Simulation summary

Task: estimate the DSH result for BeCd3S2Se2 [R3m].
Answer: calculated electronic band gap 2.45 eV

Q: What does SCAN give for Y2PtP [Amm2] (on the lattice of Ca2PtP)?
A: The density of states N(E) averaged over approximately EF ± 0.2 eV is 0.437 states/eV per atom and the avg. Fermi velocity vF is 3.762 10⁵ m/s.

Task: estimate the optB88-vdW result for Mo3Cu [Immm].
Answer: density of states N(E) averaged over approximately EF ± 0.2 eV 0.810 states/eV per atom and avg. Fermi velocity vF 4.015 10⁵ m/s

Q: What does HSE06 give for Li4Ge4As3P [R3m]?
A: The cell volume per atom is 19.9 Å³/atom.

Q: What does r²SCAN0 give for Sm6IrO12 [R-3]?
A: The net magnetization is 1.63 Bohr magnetons per atom.

Task: estimate the MACE-MPA-0 (machine-learned potential) result for Si4C3Ge [P-43m].
Answer: cell volume per atom 12.8 Å³/atom

Q: What does r2SCAN give for InGa2B2Sb5 [R3m] (at 1.5 GPa)?
A: The cell volume per atom is 25.0 Å³/atom.

Task: estimate the HSE06 result for SnTiSiGeO7 [P1].
Answer: lowest zone-center optical phonon frequency (negative if imaginary) 86.03 cm^-1